Within r2SCAN on r2SCAN+rVV10 geometries, a surface Mo atom (bonded to 10 Mo, and to Ga of the adsorbate; 0.1 Å below the adsorbate-free surface's top heavy atom; one of 3 alike) beside reacted GaEt3 (split into C4H10Ga (on Mo) and C2H5 (on Mo)) on adsorbate-free Mo(110) (coverage 0.89 per nm²) (remark: other products may be lower) is found to have a Bader charge of Mo (ground state) of -0.05 e, a Bader charge of Mo (with the core hole, counting its charge) of -0.51 e and a range of the initial-state Mo 3d5/2 shifts over the like atoms (highest less lowest) of 0.30 eV.